Q: What does RPBE//rev-vdW-DF2 give for the reaction CHCHCHCHCHCH* → 2 CHCHCH* on Cu(111)?
A: The activation energy (Ea) relative to the adsorbed reactant state is 1.60 eV.

Q: What does r2SCAN+rVV10//rev-vdW-DF2 give for Sc(CH3)Cl2* → ScCl2* + CH3* on Al/Sc-terminated Al3Sc(111) (remark: the same calculation in rev-vdW-DF2 missed its lab check)?
A: The activation energy (Ea) relative to the adsorbed reactant state is 0.62 eV.

Q: What does optB88-vdW//rev-vdW-DF2 give for surface decomposition of CNH* to CN* + H* on the Al termination of θ-CuAl2(001) (remark: the same calculation in rev-vdW-DF2 missed its lab check; the surface itself rearranges)?
A: The activation energy (Ea) relative to the adsorbed reactant state is 0.93 eV.

Q: What does optB88-vdW//rev-vdW-DF2 give for the reaction Al(N(CH3)2)2(Cp)* → Al(N(CH3)2)2* + (Cp)* on Al/Co-terminated CoAl(110) (remark: the same calculation in rev-vdW-DF2 missed its lab check; the program warned about an electronic state)?
A: The activation energy (Ea) relative to the adsorbed reactant state is 0.45 eV.

Q: What does r2SCAN+rVV10//rev-vdW-DF2 give for Ir(CH2CHCH2)(CO)3* → Ir(CO)3* + CH2CHCH2* over the Si-terminated (011) facet of IrSi (b < a < c) (remark: the same calculation in rev-vdW-DF2 missed its lab check)?
A: The activation energy (Ea) relative to the adsorbed reactant state is 0.35 eV and the saddle-point energy with respect to the gaseous reactant is -3.19 eV.

Task: estimate the optB88-vdW//rev-vdW-DF2 result for the reaction SiClI2* → SiClI* + I* on Si-terminated tetragonal WSi2(112) (remark: the same calculation in rev-vdW-DF2 missed its lab check).
Answer: activation energy (Ea) relative to the adsorbed reactant state 0.13 eV

Task: estimate the rev-vdW-DF2 result for the dissociation of adsorbed MoOF4 into adsorbed MoF4 and O on O-precovered Mo(110) (8.0 O atoms per nm²) (surface cell area 1.12 nm²) (remark: this method missed its lab check on clean surfaces' barriers; the layer rearranges into a higher form than its reference, and a lower one may exist).
Answer: activation energy (Ea) relative to the adsorbed reactant state 0.04 eV, Ea of the reverse step, with the products adsorbed apart as the reference 0.73 eV, saddle-point energy with respect to the gaseous reactant -2.26 eV and ΔΔE_TS (covered − clean, each vs. gas phase) 1.22 eV

Q: What does optB88-vdW//rev-vdW-DF2 give for the surface reaction NH2N_ads → NHN_ads + H_ads on single-crystal Ru(0001) (remark: the same calculation in rev-vdW-DF2 missed its lab check)?
A: The activation energy (Ea) relative to the adsorbed reactant state is 1.12 eV.